ordered Cs0.5K0.5GaCl4 [R-3] | r2SCAN+rVV10 | electron density of states mass: 0.60 m_e | effective density of conduction states at 300 K: 1.2e+19 per cm³ | distance to the next conduction band: 0.59 eV | hole mass: 12 m_e | hole density of states mass: 13 m_e | effective density of valence states at 300 K: 1.1e+21 per cm³
Tl2RuCl6 [I4/mmm] | r2SCAN+rVV10 | electron density of states mass: 7.9 m_e | effective density of conduction states at 300 K: 5.6e+20 per cm³ | distance to the next conduction band of its spin: 0.00 eV | hole mass: 5.5 m_e | hole density of states mass: 6.6 m_e | effective density of valence states at 300 K: 4.3e+20 per cm³
RbIn2CrF6 [Pnnm] | r2SCAN+U | electron density of states mass: 0.82 m_e | effective density of conduction states at 300 K: 1.9e+19 per cm³ | distance to the next conduction band of its spin: 0.00 eV | distance to the conduction bottom of the other spin: 0.54 eV | hole mass: 4.9 m_e | hole density of states mass: 3.8 m_e
CsLiMnCl6 [P312] | r2SCAN+U+rVV10 | electron density of states mass: 7.5 m_e | effective density of conduction states at 300 K: 5.2e+20 per cm³ | distance to the next conduction band of its spin: 0.02 eV | distance to the conduction bottom of the other spin: 1.75 eV | hole mass: 6.9 m_e | hole density of states mass: 11 m_e
ordered Rb0.5K0.5CoCl4 [P-1] | r2SCAN+U+rVV10 | electron density of states mass: 12 m_e | effective density of conduction states at 300 K: 1.1e+21 per cm³ | distance to the next conduction band of its spin: 0.01 eV | hole mass: 6.9 m_e | hole density of states mass: 8.0 m_e | effective density of valence states at 300 K: 5.7e+20 per cm³
Ba2BiAlTe5 [Cmc2_1] | r2SCAN+rVV10 | electron density of states mass: 0.44 m_e | effective density of conduction states at 300 K: 7.3e+18 per cm³ | distance to the next conduction band: 0.18 eV | hole mass: 0.96 m_e | hole density of states mass: 1.8 m_e | effective density of valence states at 300 K: 6e+19 per cm³
Ba2PdCl6 [P2_1/c] | r2SCAN+rVV10 | electron density of states mass: 19 m_e | effective density of conduction states at 300 K: 2.1e+21 per cm³ | distance to the next conduction band: 0.00 eV | hole mass: 4.5 m_e | hole density of states mass: 7.5 m_e | effective density of valence states at 300 K: 5.2e+20 per cm³
Cs2BeSe2 [Cmmm] | r2SCAN+rVV10 | electron density of states mass: 0.82 m_e | effective density of conduction states at 300 K: 1.9e+19 per cm³ | distance to the next conduction band: 0.08 eV | hole mass: 1.5 m_e | hole density of states mass: 2.2 m_e | effective density of valence states at 300 K: 8.3e+19 per cm³
Fr2RbYbCl6 [Fm-3m] | r2SCAN+rVV10 | electron density of states mass: 8.0 m_e | effective density of conduction states at 300 K: 5.6e+20 per cm³ | distance to the next conduction band of its spin: 4.49 eV | distance to the conduction bottom of the other spin: 4.56 eV | hole mass: 7.8 m_e | hole density of states mass: 5.2 m_e
Mg2In2Se5 [P-3m1] | r2SCAN+rVV10 | electron density of states mass: 0.15 m_e | effective density of conduction states at 300 K: 1.4e+18 per cm³ | distance to the next conduction band: 0.94 eV | hole mass: 2.0 m_e | hole density of states mass: 5.9 m_e | effective density of valence states at 300 K: 3.6e+20 per cm³
Ba3Mg2Cu2P4 [P-3m1] | r2SCAN meta-GGA | electron density of states mass: 2.0 m_e | effective density of conduction states at 300 K: 7.1e+19 per cm³ | distance to the next conduction band: 0.19 eV | hole mass: 0.39 m_e | hole density of states mass: 1.0 m_e | effective density of valence states at 300 K: 2.6e+19 per cm³
BiO2 [Pnna] | r2SCAN meta-GGA | electron density of states mass: 1.6 m_e | effective density of conduction states at 300 K: 5.3e+19 per cm³ | distance to the next conduction band: 0.03 eV | hole mass: 6.1 m_e | hole density of states mass: 12 m_e | effective density of valence states at 300 K: 1.1e+21 per cm³